Compound & Space group & Functional & Result \\
\hline
Y$_{3}$AsS$_{2}$ & P$\bar{3}$m1 & DFT (PBEsol) & C33 143.6 GPa; C44 81.33 GPa; directionally averaged bare plasma frequency 4.903 eV; basal-plane Drude plasma energy ħω_p 5.064 eV; intraband plasma energy for polarisation parallel to the c axis 4.565 eV; orientation-averaged ρλ product 15.89 10⁻¹⁶ Ω m² \\
GaAl$_{3}$PSb$_{3}$ & R3m & DFT (PBEsol) & C33 115.6 GPa; C44 27.26 GPa; isotropic Poisson ratio (VRH) 0.276; empirically estimated Vickers hardness 4.540 GPa; longitudinal wave speed c$_{L}$ in a polycrystal 4.796 km/s; transverse sound velocity v$_{t}$ of the polycrystalline aggregate 2.667 km/s \\
LuZr2N3 & P-3m1 & DFT (PBEsol) & C33 434.0 GPa; C44 186.5 GPa; isotropic Poisson ratio (VRH) 0.221; longitudinal wave speed c$_{L}$ in a polycrystal 7.112 km/s; transverse sound velocity v$_{t}$ of the polycrystalline aggregate 4.255 km/s; elastic Debye temperature θ$_{D}$ 610.4 K \\
W$_{2}$MoB$_{2}$ & P4/mbm & DFT (PBEsol) & C33 558.0 GPa; C44 225.0 GPa; isotropic Poisson ratio (VRH) 0.261; longitudinal wave speed c$_{L}$ in a polycrystal 6.486 km/s; transverse sound velocity v$_{t}$ of the polycrystalline aggregate 3.689 km/s; elastic Debye temperature θ$_{D}$ 544.3 K \\
HfTiCu & P4/nmm & DFT (PBEsol) & C33 180.2 GPa; C44 76.87 GPa; isotropic Poisson ratio (VRH) 0.306; longitudinal wave speed c$_{L}$ in a polycrystal 4.659 km/s; transverse sound velocity v$_{t}$ of the polycrystalline aggregate 2.462 km/s; elastic Debye temperature θ$_{D}$ 322.4 K \\
La$_{2}$Pd$_{2}$GaAs & P$\bar{6}$m2 & DFT (PBEsol) & C33 92.51 GPa; C44 14.72 GPa; directionally averaged bare plasma frequency 3.351 eV; basal-plane Drude plasma energy ħω_p 3.598 eV; intraband plasma energy for polarisation parallel to the c axis 2.795 eV; orientation-averaged ρλ product 17.40 10⁻¹⁶ Ω m² \\
CaRhP & P$\bar{6}$m2 & DFT-LDA & C33 104.6 GPa; C44 39.05 GPa; isotropic Poisson ratio (VRH) 0.335; longitudinal wave speed c$_{L}$ in a polycrystal 5.529 km/s; transverse sound velocity v$_{t}$ of the polycrystalline aggregate 2.753 km/s; elastic Debye temperature θ$_{D}$ 347.1 K \\
MgScAu$_{2}$Si$_{2}$ & P$\bar{6}$m2 & HSE06 hybrid DFT & C33 149.2 GPa; C44 51.86 GPa; isotropic Poisson ratio (VRH) 0.275; longitudinal wave speed c$_{L}$ in a polycrystal 4.774 km/s; transverse sound velocity v$_{t}$ of the polycrystalline aggregate 2.659 km/s; elastic Debye temperature θ$_{D}$ 339.7 K \\